Calculated properties

Q: What does ωB97M-V//ωB97X-D3(BJ) give for the gas-phase dissociation Ti(MeCp)Br3 → Ti(MeCp)Br2 + Br (remark: not checked against measurements)?
A: The D_0 is 2.68 eV.

Q: What does HSE06 give for O_i near the a-HfO2/a-In3GaZn2O8 interface (0.9 Å into the amorphous HfO2 from interface 1, bonded to 2 Hf + 1 O at charge +1, bonded to 1 Hf + 1 In + 1 Zn at charge -2) (remark: one site in one model; this method missed its lab check)?
A: The E(+1/0) − EV, with EV of amorphous In3GaZn2O8 is 1.11 eV, the trap depth below the conduction band of amorphous In3GaZn2O8, +1/0 transition is 1.16 eV, the E(+1/0) − EV, with EV of amorphous HfO2 is 1.53 eV, the trap depth below the conduction band of amorphous HfO2, +1/0 transition is 4.02 eV, the E(0/-2) − EV, with EV of amorphous In3GaZn2O8 is 1.60 eV and the trap depth below the conduction band of amorphous In3GaZn2O8, 0/-2 transition is 0.67 eV.

Task: estimate the r2SCAN-D4//ωB97X-D3(BJ) result for the electron-induced loss of a singly charged fluorine cation from gas-phase IF5 leaving neutral IF4 and 2 free electrons (remark: not checked against measurements).
Answer: thermochemical onset at 0 K 21.27 eV

Task: estimate the LDA on r2SCAN+rVV10 geometries result for an unsupported 12-cation-layer (001) slab cleaved from ferroelectric o-Hf0.5Zr0.5O2 (Pca21) (P ∥ c, alt. Hf/Zr planes, 1×2 cell, 1 O²⁻ per 53 Å² relocated from (−) face to (+) face) (remark: not checked against measurements).
Answer: surface formation energy (mean of both faces) 2.13 J/m^2, energy measured from that of the bulk P21/c monoclinic structure 337.3 meV per cation, E(parent bulk) − E(monoclinic P21/c bulk) 43.9 meV per cation and vacuum level (VL) offset of the +P face with respect to the −P face -0.25 eV

Q: What does LDA give for antiparallel bilayer PtS2 with eclipsed interfacial anions (AbC CbA stacking) (compressed along the stacking direction at 1 GPa, stacking written bottom first, anions in caps) (remark: not checked against measurements)?
A: The enthalpy relative to the AbC AcB stacking configuration is 176.53 meV per unit cell and the interlayer spacing d (between the facing atomic planes) is 3.452 Å.

Q: What does r2SCAN + a Boltzmann size-effect model give for Ni2B (I4/mcm) (single-crystalline, (110) top surface, I ∥ [1-11], specularity parameter p = 0 at all surfaces) (remark: not checked against measurements; its bulk resistivity comes from a calculation that missed its lab check)?
A: The line resistivity at 295 K (5 nm CD, aspect ratio 1) is 28.4 μΩ cm, the line resistivity at 295 K (10 nm CD, aspect ratio 1) is 18.3 μΩ cm and the line resistivity at 295 K (20 nm CD, aspect ratio 1) is 13.3 μΩ cm.

Task: estimate the r2SCAN ΔSCF result for an O atom (of a hydroxyl; neighbours Ga at 1.92 Å (which has 5 O), Ga at 2.04 Å (5 O), In at 2.55 Å (6 O); H at 0.991 Å; 0.99 Å from the defect) at interstitial H (charge -1; as a hydroxyl; nearest metals Ga at 2.4 Å, Ga at 2.5 Å, In at 2.6 Å, Ga at 2.7 Å and In at 2.9 Å) in amorphous indium gallium zinc oxide with an atomic ratio of In:Ga:Zn = 1:4:1 (remark: a learned potential made the glass; metals trap two of the electrons, and in HSE06 such forms are almost never as stable as charge +1; includes a lasting rearrangement of the glass; without the cell's charged background, about 0.2 eV higher per unit of positive charge).
Answer: O 1s core-level binding energy shift relative to the O average in the defect-free film 1.37 eV

Task: estimate the r2SCAN ΔSCF on r2SCAN+rVV10 geometries result for a Cl atom (in Cl3Hf; bonded to Hf) of the adsorbed product of the step HfCl4 → HfCl3* + Cl* on bare monoclinic HfO2(-111) (coverage 0.76 per nm²) (remark: not checked against measurements; the product may have lower forms).
Answer: ΔEB(Cl 2p3/2) relative to Hf-bonded Cl in HfCl4 gas -1.77 eV, initial-state term of ΔEB(Cl 2p3/2) relative to Cl attached to Hf in HfCl4 gas -0.76 eV and final-state term of ΔBE(Cl 2p3/2) vs. gas-phase HfCl4 (reference Cl bonded to Hf) -1.01 eV

Task: estimate the LAK ΔSCF on r2SCAN geometries result for a Zn atom (neighbours O at 1.99, 2.00, 2.04 and 2.06 Å; nearest metal Zn at 3.05 Å; 3.54 Å from the defect) at interstitial H (charge +1; as a hydroxyl; nearest metals Zn at 2.5 Å, In at 2.6 Å, Ga at 2.6 Å, In at 3.3 Å and Ga at 3.4 Å) in amorphous indium gallium zinc oxide with an atomic ratio of In:Ga:Zn = 4:2:3 (remark: not checked against measurements; a learned potential made the glass; includes a lasting rearrangement of the glass; without the cell's charged background, about 0.2 eV higher per unit of positive charge).
Answer: Zn 2p core-level binding energy shift relative to the Zn average in the defect-free film 0.29 eV

Task: estimate the r2SCAN+rVV10 result for one Au adatom on a bare (010)-oriented NiSi surface (Pnma cell with its shortest axis along b) (remark: the thin slab distorts; the surface is metastable, as it has a lower form).
Answer: d(ad–Si), shortest, most stable site 2.38 Å, height h at the preferred adsorption site, above the top atom of the clean surface 1.13 Å, Bader charge at the most stable site -0.68 e and abs(μ_spin) on the adatom (Hirshfeld, lowest site) 0.00 Bohr magnetons

Q: What does optB88-vdW//r2SCAN+rVV10 give for the reaction C2H5S* → C2H5* + S* at a full inhibitor layer of ethanethiol (bound by EtSH → C2H5S* + ½ H2; 5.9 per nm²) on Mo (110), bare (in-plane cell area 1.54 nm²) (remark: r2SCAN+rVV10 missed its lab check on layers' densities and losses; the products may lie far above their lowest places)?
A: The ΔEr (products adsorbed on the surface) is 0.20 eV.

Task: estimate the ωB97X-D3(BJ) result for gaseous Co(SiCl3)(CO)4 (name: tetracarbonyl(trichlorosilyl)cobalt).
Answer: largest angle subtended at Co by C and Si 180 °

Task: estimate the LDA result for Ce-doped t-Hf0.5Zr0.5O2 (P42/nmc, 6.25% Ce on cation sites) (coherent with the (001) plane of the polar phase at -3% biaxial strain, in its own most stable orientation, one SQS supercell (Hf15Zr15Ce2O64)) (remark: not checked against measurements).
Answer: calculated E_gap (counting any defect levels) 2.54 eV

Task: estimate the CCSD(T)//ωB97X-D3(BJ) result for the gas-phase dissociative ionization e⁻ + NbO(NH2) → NbO + NH2⁺ + 2 e⁻ (remark: not checked against measurements; some of this molecule's thresholds have a large triples correction).
Answer: thermochemical onset at 0 K 14.75 eV

Task: estimate the r2SCAN-D4//ωB97X-D3(BJ) result for the gas-phase protolysis Hf(N(CH3)2)4 + HCl → Hf(N(CH3)2)3Cl + HN(CH3)2 (remark: the same calculation in ωB97M-V missed its lab check on transition metals' reaction enthalpies).
Answer: molar reaction enthalpy ΔrH at T = 298 K -119.6 kJ mol⁻¹

Q: What does B2GP-PLYP-D3(BJ)//ωB97X-D3(BJ) give for the gas-phase dissociative ionization e⁻ + SiPhF3 → SiF3 + Ph⁺ + 2 e⁻ (remark: not checked against measurements)?
A: The thermochemical onset at 0 K is 12.87 eV.

Q: What does RPBE//rev-vdW-DF2 give for the SiHOC(CH3)(CHC(CH3)(O)) adsorbate on Cu(111) (remark: the same calculation in rev-vdW-DF2 missed its lab check)?
A: The formation energy ΔEf with respect to gaseous CH4, H2O, SiH4 and H2 is 6.73 eV.

Q: What does ωB97M-V/SMD//B3LYP-D4 give for the second transition state in the aqueous cleavage of the Si-O bond of Si(OH)3-OAl(OH)3⁻ (a cluster model of a silicate of Al) by water (helped by H3PO4) (3 further explicit waters, etchant at 1 mol/L, associative path; at this point: H transfer)?
A: The Si–O(leaving group) Wiberg bond index is 0.41, the IAO atomic charge at the Si centre is 1.88 e and the IAO partial charge of the leaving oxygen atom is -0.85 e.

Q: What does transition-state theory with Eckart tunneling on ωB97M-V//ωB97X-D3(BJ) give for the gas-phase reaction HfCpCl3 + Si(NH2)(OSiH3)3 → Hf(NH2)Cl3 + Si(OSiH3)3(cyclo[CHCHCHCHCH]) (second reactant: a molecular model of an amino group on oxide; surface modeled: silicon oxynitride) (remark: not checked against measurements; another of the model's groups binds in the highest saddle, which may lie too low)?
A: The log10 of the ratio of reaction rate to collision rate at 100 °C in the high-pressure limit is -23.9, the log10 of the ratio of reaction rate to collision rate at 200 °C in the high-pressure limit is -20.8, the log10 of the ratio of reaction rate to collision rate at 300 °C in the high-pressure limit is -18.8 and the log10 of the ratio of reaction rate to collision rate at 400 °C in the high-pressure limit is -17.3.

Q: What does rev-vdW-DF2 give for the Langmuir–Hinshelwood step Al(N(CH3)2)2* + TiBr4* → Al(N(CH3)2)2Br* + TiBr3* on the Al-terminated Al3Ti(110) slab?
A: The titanium-bromine distance in the activated complex (bond being broken) is 2.73 Å, the Al-Br bond length in the transition state (forming bond) is 3.07 Å, the abs(ν_imag) at the TS, rigid slab is 39 cm-1, the net Bader charge of the adsorbate at the transition state is -2.18 e and the zero-point energy correction to the forward activation energy is 0.01 eV.

Q: What does r²SCAN give for a Zn atom (bonded to 5 O; 2.49 Å from the defect) at interstitial H (charge -1; as a hydroxyl; nearest metals In at 2.4 Å, Zn at 2.5 Å, In at 2.6 Å, Zn at 2.6 Å and Ga at 3.5 Å) in amorphous indium gallium zinc oxide with an atomic ratio of In:Ga:Zn = 1:1:4 (remark: not checked against measurements; a learned potential made the glass; it may ionize in a larger cell; metals trap two of the electrons, and in HSE06 such forms are almost never as stable as charge +1; without the cell's charged background, about 0.2 eV higher per unit of positive charge; with the core hole its sign may differ)?
A: The initial-state Zn 1s core-level binding energy shift relative to the Zn average in the defect-free film is -0.46 eV and the defect-induced initial-state shift in the Zn 1s binding energy of the same atom is -0.13 eV.

Q: What does r2SCAN on r2SCAN+rVV10 geometries give for reacted AlMe3 (split into C2H6Al (on Al and O) and CH3 (on Al)) on bare amorphous Al2O3 (coverage 0.90 per nm²) (remark: one small patch, and a learned potential made the glass; other products may be lower)?
A: The adsorbate-induced VL shift vs. the surface before adsorption is -0.75 eV.

Task: estimate the r2SCAN (VASP) result for Sn_In at the ISF on the (111) plane in InAs (F-43m) (net charge +1, measured from its energy in the bulk on whichever side of the polar fault is lower in energy) (remark: not checked against measurements; uncertain by about 0.005 eV from the potential step across the fault).
Answer: E_seg (hexagonal stacking, 0.4 Å from the fault midplane toward the cation face) 0.016 eV, site energy E_site in hexagonal (ABA) stacking at a distance of 3.1 Å from the central plane of the fault in the anion-face direction 0.031 eV, E_site at d = 4.0 Å from the fault center (cation-face side, cubic layer) 0.002 eV and E_site at d = 11.1 Å from the fault center (cation-face side, cubic layer) 0.000 eV

Task: estimate the LDA result for anatase TiO2 (stress-free, space group I41/amd, the ideal anatase cell's axes a ≤ b) (remark: the same calculation in r2SCAN+rVV10 missed its lab check).
Answer: frequency of the a-polarised soft phonon 240 cm-1, soft phonon frequency for polarization along b 240 cm-1, wavenumber of the soft transverse optical phonon polarised along c 347 cm-1, Δε_soft/ε_ion along a 0.76, soft-mode fraction of the ionic dielectric constant along b 0.76 and fraction of the c-axis ionic permittivity due to the soft mode 1